We ran r2SCAN+U on TlFeF4 in C2/c and found that its size of the spin moment per iron atom with spin-orbit interaction included is 4.03 μ_B.
When MnInPaO6 in P312 is calculated with r2SCAN+U, the size of the spin moment per manganese atom with spin-orbit interaction included is 2.66 μ_B.